Compound	System	Functional	Remark	Share of the conduction band edge on In [%]	Spin splitting of the conduction band edge (minority minus majority) [eV]
In-doped 4H-SiC (P6₃mc, 1.3×10²¹ cm⁻³, 2.78% of C sites substituted)	periodic supercell, dopant charge state q = 0, h site next to 4 Si, undoped r2SCAN cell parameters, site point group 3m, SOC not included	r2SCAN	not checked against measurements; another form is close in energy, and other methods may prefer it	7.6	0.018
In-doped 4H-SiC (P6₃mc, 1.0×10²¹ cm⁻³, 2.08% of C sites substituted)	periodic supercell, dopant charge state q = 0, h site next to 4 Si, undoped r2SCAN cell parameters, site point group 3m, SOC not included	HSE06 on r²SCAN geometries	not checked against measurements; another form is close in energy, and other methods may prefer it	3.5	0.013